Formula & Space group & Case & Method & Remark & Result \\
\hline
monoclinic SnCdI$_{4}$ & C2/m, no. 12 & - & LDA & doubtful: it includes the strain energy of another functional's geometry & formation energy -0.84 eV per atom \\
tetragonal Zr$_{2}$CuSb$_{3}$ & P-4m2, no. 115 & substitutional Si on the Sb site (SiSb) (5-fold site), 8.33% Si doping & GGA-PBEsol & - & lattice parameter a 3.855 Å; length of lattice vector c 8.555 Å; average nearest-neighbor distance at the 5-coordinate dopant site 2.853 Å; ΔV/V (per-atom volumes) -1.175 % \\